Simulation summary

| Compound | Symmetry | Method | Largest spin moment on one atom [μB] | experiment |
|---|---|---|---|---|
| CuFeSeTe | Pmm2 | LDA | 2.794 | - |
| EuPt8NiAl2 | I41/amd | PBE+U | 6.670 | - |
| GdPd4B4 | P42/nmc | PBE+U | 6.900 | - |
| TiMn3O6 | R3 | r²SCAN | 4.287 | - |
| VPtSe2Te2 | Pm | r²SCAN+D3(BJ) | 1.363 | - |
| Cs6CoZnCl10 | I-42m | revPBE | 2.431 | - |
| GdLaO3 | P3m1 | WC | 6.886 | - |
| NaCl-type HoN | - | r²SCAN+rVV10 | 3.904 | ordered moment 8.9 μB (rock salt, for Ho) |